First-principles data

a-InGaZnO4 cooled at a rate of 270 × 10¹² K/s, O atom (bonded to 2 Ga and 1 Zn at 1.84 to 1.99 Å), sample 5, generated by quenching, no defect introduced by LAK on r2SCAN geometries (remark: such values missed their lab check; a learned potential made the glass) → ¹⁷O quadrupole coupling constant (C_Q) 3.99 MHz